First-principles data

adsorbate-free (111) surface of CoSi$_2$ with Si/Co/Si as its top three atomic layers, Br atom (bonded to Si and Co of the surface) of reacted HBr (split into Br (on Co and Si) and H (on Co)), adsorbed at an areal density of 0.91/nm² / r2SCAN+rVV10 (remark: other products may be lower) / Br–Si(surf) bond length: 2.35 Å / Br–Co(surf) bond length: 2.52 Å / z coordinate relative to the highest non-hydrogen atom of the slab without adsorbate: 1.9 Å